Calculated properties

crystal, case, functional, remark, result
bare Cu(111), "reaction Hf(NMe2)4 → C8H23HfN4* + H* (by C-H scission; Hf(NMe2)4 = tetrakis(dimethylamido)hafnium) at a full inhibitor layer of pivalic acid (bound by tBuCOOH → C5H9O2* + ½ H2; 3.4 per nm²), 1.48 nm² cell, gas at 10 Pa", transition-state theory on r2SCAN+rVV10, "not checked against measurements; the inhibitors move aside, over an unknown barrier; with estimated vibrations", "Arrhenius activation energy Ea with the adsorbed state as initial state, T = 250 °C 1.53 eV; log10 of the frequency factor for reaction of the adsorbed molecule in s⁻¹ at 250 °C 9.9; log10[k(250 °C)/s⁻¹] for the adsorbed precursor state reacting -4.9; log10 of the reactive sticking coefficient at 250 °C -19.1"
H/Ge(100)-(2×1) at one H per dimer atom, "reaction Ge-H* + SnCl4 → Ge-Cl* + SnHCl3, 10 Pa gas pressure, 1.28 nm² cell", transition-state theory on optB88-vdW//r2SCAN+rVV10, r2SCAN+rVV10 missed its lab check on sticking probabilities, "Arrhenius activation energy Ea with the adsorbed state as initial state, T = 250 °C 0.68 eV; log10[k(250 °C)/s⁻¹] for the adsorbed precursor state reacting 5.8; log10(k_−1/s⁻¹) for the reverse step at 250 °C 5.4; log10 of the reactive sticking coefficient at 250 °C -6.1"
bare Co(0001) surface, "reaction Hf(NMe2)4 → C8H23HfN4* + H* (by C-H scission; Hf(NMe2)4 = tetrakis(dimethylamido)hafnium) at a full inhibitor layer of butanethiol (bound by BuSH → C4H9S* + ½ H2; 6.1 per nm²), less one molecule per cell,, 10 Pa gas pressure, 1.47 nm² cell", transition-state theory on rev-vdW-DF2//r2SCAN+rVV10, "not checked against measurements; a surface atom is drawn up, over an unknown barrier; from a constrained structure, not a true saddle; with estimated vibrations", "Arrhenius activation energy Ea with the adsorbed state as initial state, T = 250 °C 3.70 eV; log10[k(250 °C)/s⁻¹] for the adsorbed precursor state reacting -25.8; log10 of the reactive sticking coefficient at 250 °C -41.3"
amorphous HfO2 surface with an OH density of 6.7 nm⁻², "reaction O-H* + HfCl4 → O-HfCl3* + HCl at a full inhibitor layer of (dimethylamino)trimethylsilane (bound by SiMe3(NMe2) + H* → SiC3H9* + C2H7N; 2.5 per nm²), less one molecule per cell,, 10 Pa gas pressure, 1.19 nm² cell", transition-state theory on r2SCAN+rVV10, "not checked against measurements; from a constrained structure, not a true saddle; one patch of a glass that a learned potential made; the products lie above the transition state; with estimated vibrations", "Arrhenius activation energy Ea with the adsorbed state as initial state, T = 250 °C 1.44 eV; log10 of the frequency factor for reaction of the adsorbed molecule in s⁻¹ at 250 °C 13.1; log10[k(250 °C)/s⁻¹] for the adsorbed precursor state reacting -0.7; log10 of the reactive sticking coefficient at 250 °C 0.0"
"OH-covered Cu2O(100) (5.6 bridging OH per nm²), a model for native Cu oxide", "reaction OH* + Hacac → acac* + H2O (Hacac = acetylacetone (enol)), 10 Pa gas pressure, 1.43 nm² cell", transition-state theory on HSE06-D3(BJ)//r2SCAN+rVV10, r2SCAN+rVV10 missed its lab check on sticking probabilities, "Arrhenius activation energy Ea with the adsorbed state as initial state, T = 250 °C 1.04 eV; log10[k(250 °C)/s⁻¹] for the adsorbed precursor state reacting 3.1; log10(k_−1/s⁻¹) for the reverse step at 250 °C 9.5; log10 of the reactive sticking coefficient at 250 °C -6.8"
bare W(110) surface, "reaction [C2H3O2]* + Mo(MeCp)(CO)2(NO) → [C2H3O2]Mo(MeCp)(CO)(NO)* + CO (Mo(MeCp)(CO)2(NO) = dicarbonyl(methylcyclopentadienyl)(nitrosyl)molybdenum) at a full inhibitor layer of acetic acid (bound by AcOH → C2H3O2* + ½ H2; 7.4 per nm²), 10 Pa gas pressure, 1.48 nm² cell", transition-state theory on r2SCAN+rVV10, not checked against measurements; an unconfirmed saddle; with estimated vibrations, "Arrhenius activation energy Ea with the adsorbed state as initial state, T = 250 °C 1.67 eV; log10 of the frequency factor for reaction of the adsorbed molecule in s⁻¹ at 250 °C 8.9; log10[k(250 °C)/s⁻¹] for the adsorbed precursor state reacting -7.2; log10(k_−1/s⁻¹) for the reverse step at 250 °C 8.9; log10 of the reactive sticking coefficient at 250 °C -21.1"
amorphous Al2O3 surface with an OH density of 7.2 nm⁻², "reaction C5H7O2* + H2 → Hacac + H* at a full inhibitor layer of acetylacetone (enol) (bound by Hacac + OH* → C5H7O2* + H2O; 3.6 per nm²), 10 Pa gas pressure, 1.11 nm² cell", transition-state theory on HSE06-D3(BJ)//r2SCAN+rVV10, r2SCAN+rVV10 missed its lab check on layers' densities and losses; one patch of a glass that a learned potential made; the slab has a lower form, "Arrhenius activation energy Ea with the adsorbed state as initial state, T = 250 °C 1.78 eV; log10[k(250 °C)/s⁻¹] for the adsorbed precursor state reacting -6.0; log10(k_−1/s⁻¹) for the reverse step at 250 °C 12.7; log10 of the reactive sticking coefficient at 250 °C -19.1"
a-Si3N4 with an areal density of 4.3 per nm² for NH2 and 4.3 per nm² for NH, "reaction N-H* + AlMe2(OiPr) → N-AlMe2* + iPrOH (AlMe2(OiPr) = isopropoxodimethylaluminium), 10 Pa gas pressure, 1.16 nm² cell", transition-state theory on optB88-vdW//r2SCAN+rVV10, r2SCAN+rVV10 missed its lab check on sticking probabilities; a lower path may exist; its edge-sharing tetrahedra may be unusually reactive; one patch of a glass that a learned potential made; the slab has a lower form, "Arrhenius activation energy Ea with the adsorbed state as initial state, T = 250 °C 0.56 eV; log10[k(250 °C)/s⁻¹] for the adsorbed precursor state reacting 7.2; log10(k_−1/s⁻¹) for the reverse step at 250 °C 10.3; log10 of the reactive sticking coefficient at 250 °C 0.0"
amorphous SiO2 surface with an OH density of 4.1 nm⁻², "reaction [C2F3O2]* + Hf(NMe2)4 → NMe2* + [C2F3O2]Hf(NMe2)3 (Hf(NMe2)4 = tetrakis(dimethylamido)hafnium) at a full inhibitor layer of CF3COOH (bound by CF3COOH + OH* → C2O2F3* + H2O; 3.4 per nm²), less one molecule per cell,, 10 Pa gas pressure, 1.45 nm² cell", transition-state theory on HSE06-D3(BJ)//r2SCAN+rVV10, not checked against measurements; a higher saddle may lie on the way; an unconfirmed saddle; one patch of a glass that a learned potential made; the slab has a lower form; with estimated vibrations, "Arrhenius activation energy Ea with the adsorbed state as initial state, T = 250 °C 0.43 eV; log10[k(250 °C)/s⁻¹] for the adsorbed precursor state reacting 5.8; log10(k_−1/s⁻¹) for the reverse step at 250 °C 5.6; log10 of the reactive sticking coefficient at 250 °C -7.9"
bare Ru(0001) surface, "reaction HfCl4 → HfCl3* + Cl* at a full inhibitor layer of CF3COOH (bound by CF3COOH → C2O2F3* + ½ H2; 6.3 per nm²), less one molecule per cell,, 10 Pa gas pressure, 1.57 nm² cell", transition-state theory on r2SCAN+rVV10, "not checked against measurements; from a constrained structure, not a true saddle; includes a rearrangement of the surface; the inhibitors move aside, over an unknown barrier; the top may be a constrained point on the way into the layer; with estimated vibrations", "Arrhenius activation energy Ea with the adsorbed state as initial state, T = 250 °C 0.61 eV; log10 of the frequency factor for reaction of the adsorbed molecule in s⁻¹ at 250 °C 13.0; log10[k(250 °C)/s⁻¹] for the adsorbed precursor state reacting 7.1; log10(k_−1/s⁻¹) for the reverse step at 250 °C -4.1; log10 of the reactive sticking coefficient at 250 °C -7.1"
bare Mo(110) surface, "reaction MoOF4 → MoOF3* + F* at a full inhibitor layer of aniline (bound by aniline → C6H6N* + ½ H2; 2.6 per nm²), 10 Pa gas pressure, 1.54 nm² cell", transition-state theory on optB88-vdW//r2SCAN+rVV10, "not checked against measurements; each molecule is taken to wait as the bound ion; its electronic state is in doubt; the adsorbed precursor is ionized, so this holds only at about one per cell; the inhibitors move aside, over an unknown barrier; the top may be a constrained point on the way into the layer; with estimated vibrations", "Arrhenius activation energy Ea with the adsorbed state as initial state, T = 400 °C 1.23 eV; log10[k(400 °C)/s⁻¹] for the adsorbed precursor state reacting 2.8; log10(forward TOF / s⁻¹) at 400 °C, without the back reaction 2.3"
amorphous TiO2 surface with an OH density of 4.1 nm⁻², "reaction O-H* + MoO2Cl2 → O-MoO2Cl* + HCl at a full inhibitor layer of aniline (bound by aniline + OH* → C6H6N* + H2O; 2.7 per nm²), 10 Pa gas pressure, 1.46 nm² cell", transition-state theory on rev-vdW-DF2//r2SCAN+rVV10, not checked against measurements; one patch of a glass that a learned potential made; with estimated vibrations, "Arrhenius activation energy Ea with the adsorbed state as initial state, T = 400 °C 0.44 eV; log10[k(400 °C)/s⁻¹] for the adsorbed precursor state reacting 9.9; log10(k_−1/s⁻¹) for the reverse step at 400 °C 12.4; Arrhenius activation energy for product desorption into the gas phase at 400 °C 0.37 eV; log10 of the first-order rate constant for desorption of the gaseous product in s⁻¹ at 400 °C 12.3; log10 of the reactive sticking coefficient at 400 °C -0.1"
hydroxylated monoclinic ZrO2(-111) facet bearing 4.5 bridging OH groups per square nanometer, "reaction [C4H8O]H* + Ru(EtCp)2 → [C4H8O]Ru(EtCp)* + EtCpH (Ru(EtCp)2 = bis(ethylcyclopentadienyl)ruthenium) at a full inhibitor layer of butanal (bound by butanal + H* → C4H9O*; 3.0 per nm²), 10 Pa gas pressure, 1.33 nm² cell", transition-state theory on r2SCAN+rVV10, "not checked against measurements; from a constrained structure, not a true saddle; with estimated vibrations", "Arrhenius activation energy Ea with the adsorbed state as initial state, T = 250 °C 1.98 eV; log10 of the frequency factor for reaction of the adsorbed molecule in s⁻¹ at 250 °C 12.5; log10[k(250 °C)/s⁻¹] for the adsorbed precursor state reacting -6.6; log10(k_−1/s⁻¹) for the reverse step at 250 °C 9.5; log10 of the reactive sticking coefficient at 250 °C -19.0"
pristine TiN(100), "reaction [C2H5O]* + Ru(EtCp)2 → EtCp* + [C2H5O]Ru(EtCp) (Ru(EtCp)2 = bis(ethylcyclopentadienyl)ruthenium) at a full inhibitor layer of ethanol (bound by EtOH → C2H5O* + ½ H2; 6.7 per nm²), less one molecule per cell,, 10 Pa gas pressure, 1.78 nm² cell", transition-state theory on rev-vdW-DF2//r2SCAN+rVV10, "not checked against measurements; a lower path may exist; from a constrained structure, not a true saddle; its electronic state is in doubt; with estimated vibrations", "Arrhenius activation energy Ea with the adsorbed state as initial state, T = 250 °C 6.12 eV; log10[k(250 °C)/s⁻¹] for the adsorbed precursor state reacting -45.5"
"amorphous WO3 surface bearing 4.1 OH groups per square nanometer, a model of the native oxide on W metal", "reaction O-H* + Ru(EtCp)2 → O-Ru(EtCp)* + EtCpH (Ru(EtCp)2 = bis(ethylcyclopentadienyl)ruthenium), 10 Pa gas pressure, 1.46 nm² cell", transition-state theory on rev-vdW-DF2//r2SCAN+rVV10, this method missed its lab check on sticking probabilities; a lower path may exist; one patch of a glass that a learned potential made, "Arrhenius activation energy Ea with the adsorbed state as initial state, T = 250 °C 0.96 eV; log10[k(250 °C)/s⁻¹] for the adsorbed precursor state reacting 3.5; log10(k_−1/s⁻¹) for the reverse step at 250 °C 11.3; log10 of the reactive sticking coefficient at 250 °C -8.1"
amorphous Ta2O5 surface with an OH density of 4.7 nm⁻², "reaction Mo(cht)(CO)3 → Mo(cht)(CO)2* + CO (Mo(cht)(CO)3 = tricarbonyl(cycloheptatriene)molybdenum), 10 Pa gas pressure, 1.27 nm² cell", transition-state theory on ωB97M-V//r2SCAN+rVV10, r2SCAN+rVV10 missed its lab check on sticking probabilities; one patch of a glass that a learned potential made; other bonds change too; the slab has a lower form, "Arrhenius activation energy Ea with the adsorbed state as initial state, T = 250 °C 1.55 eV; log10[k(250 °C)/s⁻¹] for the adsorbed precursor state reacting -2.9; log10(k_−1/s⁻¹) for the reverse step at 250 °C 4.1; log10 of the reactive sticking coefficient at 250 °C -8.9"